Simulation summary

At the r²SCAN level, TlS₂AtO₈ (space group C2/m) shows a density-of-states mass of conduction electrons of 6.9 m₀, an effective density of states in the conduction band at 300 K of 4.5e+20 cm⁻³, an energy of the next conduction band above the lowest one of 0.48 eV, an effective mass of holes of 6.3 m₀, a density-of-states mass m_d* for holes of 11 m₀ and a N_V (300 K) of 9.6e+20 cm⁻³.

According to r²SCAN, Ba₂SmBiO₆ (space group R3̄) has a density-of-states mass of conduction electrons of 0.99 m₀, an effective density of states in the conduction band at 300 K of 2.5e+19 cm⁻³, an energy of the next conduction band above the lowest one of 3.74 eV, an effective mass of holes of 3.3 m₀, a density-of-states mass m_d* for holes of 12 m₀ and a N_V (300 K) of 1.1e+21 cm⁻³.

According to r²SCAN+rVV10, (H₃O)(H₂)Cl·2H₂O (space group Cc) has a density-of-states mass of conduction electrons of 1.1 m₀, an effective density of states in the conduction band at 300 K of 2.9e+19 cm⁻³, an energy of the next conduction band above the lowest one of 1.63 eV, an effective mass of holes of 17 m₀, a density-of-states mass m_d* for holes of 20 m₀ and a N_V (300 K) of 2.2e+21 cm⁻³.

According to r²SCAN, α-magnesium pyrovanadate has a density-of-states mass of conduction electrons of 20 m₀, an effective density of states in the conduction band at 300 K of 2.2e+21 cm⁻³, an energy of the next conduction band above the lowest one of 0.00 eV, an effective mass of holes of 6.6 m₀, a density-of-states mass m_d* for holes of 7.8 m₀ and a N_V (300 K) of 5.5e+20 cm⁻³.

According to r²SCAN+U, Ti₂V₂O₇ (space group P1) has a density-of-states mass of conduction electrons of 4.7 m₀, an effective density of states in the conduction band at 300 K of 2.6e+20 cm⁻³, an energy separation to the next conduction band of the same spin of 0.08 eV, a spin splitting between the conduction band edges of 0.07 eV, an effective mass of holes of 4.1 m₀ and a density-of-states mass m_d* for holes of 3.3 m₀.

At the r²SCAN level, Na₄TlRh₃O₈ (space group R3̄m) shows a density-of-states mass of conduction electrons of 2.9 m₀, an effective density of states in the conduction band at 300 K of 1.3e+20 cm⁻³, an energy of the next conduction band above the lowest one of 0.11 eV, an effective mass of holes of 2.4 m₀, a density-of-states mass m_d* for holes of 5.3 m₀ and a N_V (300 K) of 3.1e+20 cm⁻³.

At the r²SCAN+rVV10 level, K₂SrZrTe₄ (space group P2/m) shows a density-of-states mass of conduction electrons of 1.1 m₀, an effective density of states in the conduction band at 300 K of 2.8e+19 cm⁻³, an energy of the next conduction band above the lowest one of 0.86 eV, an effective mass of holes of 0.42 m₀, a density-of-states mass m_d* for holes of 0.58 m₀ and a N_V (300 K) of 1.1e+19 cm⁻³.

According to r²SCAN+rVV10, Y₂TeS₂ (space group P3̄m1) has a density-of-states mass of conduction electrons of 1.0 m₀, an effective density of states in the conduction band at 300 K of 2.6e+19 cm⁻³, an energy of the next conduction band above the lowest one of 1.20 eV, an effective mass of holes of 0.49 m₀, a density-of-states mass m_d* for holes of 0.46 m₀ and a N_V (300 K) of 7.8e+18 cm⁻³.

At the r²SCAN+rVV10 level, BaPb₃Cl₈ (space group I4/mmm) shows a density-of-states mass of conduction electrons of 0.50 m₀, an effective density of states in the conduction band at 300 K of 8.9e+18 cm⁻³, an energy of the next conduction band above the lowest one of 0.60 eV, an effective mass of holes of 1.5 m₀, a density-of-states mass m_d* for holes of 2.3 m₀ and a N_V (300 K) of 9e+19 cm⁻³.

At the r²SCAN level, Li₂GaAlSi₂O₈·2H₂O (space group P2₁) shows a density-of-states mass of conduction electrons of 0.53 m₀, an effective density of states in the conduction band at 300 K of 9.7e+18 cm⁻³, an energy of the next conduction band above the lowest one of 1.28 eV, an effective mass of holes of 31 m₀, a density-of-states mass m_d* for holes of 17 m₀ and a N_V (300 K) of 1.7e+21 cm⁻³.

At the r²SCAN+rVV10 level, C₁₂H₁₅Cl₃ (space group P1̄) shows a density-of-states mass of conduction electrons of 3.4 m₀, an effective density of states in the conduction band at 300 K of 1.6e+20 cm⁻³, an energy of the next conduction band above the lowest one of 0.13 eV, an effective mass of holes of 2.4 m₀, a density-of-states mass m_d* for holes of 3.4 m₀ and a N_V (300 K) of 1.5e+20 cm⁻³.

According to r²SCAN, yttrium hydroxysulfate (Y(SO₄)(OH)) (space group P2₁/c) has a density-of-states mass of conduction electrons of 6.4 m₀, an effective density of states in the conduction band at 300 K of 4e+20 cm⁻³, an energy of the next conduction band above the lowest one of 0.00 eV, an effective mass of holes of 7.9 m₀, a density-of-states mass m_d* for holes of 6.1 m₀ and a N_V (300 K) of 3.8e+20 cm⁻³.

According to r²SCAN+rVV10, C5H5CdCl3N4 (space group P21/c) has a density-of-states mass of conduction electrons of 4.4 m₀, an effective density of states in the conduction band at 300 K of 2.3e+20 cm⁻³, an energy of the next conduction band above the lowest one of 0.00 eV, an effective mass of holes of 6.9 m₀, a density-of-states mass m_d* for holes of 6.2 m₀ and a N_V (300 K) of 3.8e+20 cm⁻³.

At the r²SCAN level, Ba₃La₂UN₆ (space group C2/m) shows a density-of-states mass of conduction electrons of 1.4 m₀, an effective density of states in the conduction band at 300 K of 4.3e+19 cm⁻³, an energy of the next conduction band above the lowest one of 0.55 eV, an effective mass of holes of 0.88 m₀, a density-of-states mass m_d* for holes of 2.4 m₀ and a N_V (300 K) of 9.6e+19 cm⁻³.

According to r²SCAN, Li2ErSbS4 (space group P2/m) has a density-of-states mass of conduction electrons of 1.3 m₀, an effective density of states in the conduction band at 300 K of 3.9e+19 cm⁻³, an energy of the next conduction band above the lowest one of 0.18 eV, an effective mass of holes of 0.39 m₀, a density-of-states mass m_d* for holes of 0.50 m₀ and a N_V (300 K) of 8.9e+18 cm⁻³.

At the r²SCAN level, RbNTeO₃F₄ (space group P1̄) shows a density-of-states mass of conduction electrons of 8.9 m₀, an effective density of states in the conduction band at 300 K of 6.7e+20 cm⁻³, an energy of the next conduction band above the lowest one of 0.01 eV, a density-of-states mass m_d* for holes of 20 m₀, a N_V (300 K) of 2.3e+21 cm⁻³ and an E(VB) − E(VB−1) of 0.04 eV.

According to r²SCAN+rVV10, 3R-TaSe2 (space group R3m) has a density-of-states mass of conduction electrons of 4.7 m₀, an effective density of states in the conduction band at 300 K of 2.6e+20 cm⁻³, an energy separation to the next conduction band of the same spin of 0.18 eV, an effective mass of holes of 1.3 m₀, a density-of-states mass m_d* for holes of 4.4 m₀ and a N_V (300 K) of 2.3e+20 cm⁻³.

According to r²SCAN+rVV10, Fr₂Ga₂As₂Se (space group C2/m) has a density-of-states mass of conduction electrons of 0.69 m₀, an effective density of states in the conduction band at 300 K of 1.4e+19 cm⁻³, an energy of the next conduction band above the lowest one of 1.24 eV, an effective mass of holes of 0.62 m₀, a density-of-states mass m_d* for holes of 1.1 m₀ and a N_V (300 K) of 3e+19 cm⁻³.

At the r²SCAN+U level, Mn2ScO4 (space group Imma) shows a density-of-states mass of conduction electrons of 3.1 m₀, an effective density of states in the conduction band at 300 K of 1.4e+20 cm⁻³, an energy separation to the next conduction band of the same spin of 2.12 eV, an effective mass of holes of 3.6 m₀, a density-of-states mass m_d* for holes of 6.1 m₀ and a N_V (300 K) of 3.7e+20 cm⁻³.

At the r²SCAN+U level, manganese(III) arsenate (MnAsO₄) (space group Pnc2) shows a density-of-states mass of conduction electrons of 6.8 m₀, an effective density of states in the conduction band at 300 K of 4.5e+20 cm⁻³, an energy separation to the next conduction band of the same spin of 0.94 eV, an effective mass of holes of 6.2 m₀, a density-of-states mass m_d* for holes of 4.4 m₀ and a N_V (300 K) of 2.3e+20 cm⁻³.

At the r²SCAN level, Rb2KSbF6 (space group R3) shows a density-of-states mass of conduction electrons of 7.2 m₀, an effective density of states in the conduction band at 300 K of 4.9e+20 cm⁻³, an energy of the next conduction band above the lowest one of 0.49 eV, an effective mass of holes of 13 m₀, a density-of-states mass m_d* for holes of 25 m₀ and a N_V (300 K) of 3.1e+21 cm⁻³.

At the r²SCAN+U level, Ca9Y3Co4O24 (space group P1) shows a density-of-states mass of conduction electrons of 8.0 m₀, an effective density of states in the conduction band at 300 K of 5.7e+20 cm⁻³, an energy separation to the next conduction band of the same spin of 0.05 eV, a spin splitting between the conduction band edges of 0.70 eV, an effective mass of holes of 9.0 m₀ and a density-of-states mass m_d* for holes of 6.4 m₀.

At the r²SCAN+rVV10 level, K₂CaZrSe₄ (space group P2/m) shows a density-of-states mass of conduction electrons of 1.1 m₀, an effective density of states in the conduction band at 300 K of 3e+19 cm⁻³, an energy of the next conduction band above the lowest one of 1.09 eV, an effective mass of holes of 0.57 m₀, a density-of-states mass m_d* for holes of 0.78 m₀ and a N_V (300 K) of 1.7e+19 cm⁻³.

At the r²SCAN+rVV10 level, Cs₂Hg₂MnCl₄ (space group I4/mmm) shows a density-of-states mass of conduction electrons of 0.73 m₀, an effective density of states in the conduction band at 300 K of 1.6e+19 cm⁻³, an energy separation to the next conduction band of the same spin of 1.26 eV, an effective mass of holes of 1.0 m₀, a density-of-states mass m_d* for holes of 1.0 m₀ and a N_V (300 K) of 2.7e+19 cm⁻³.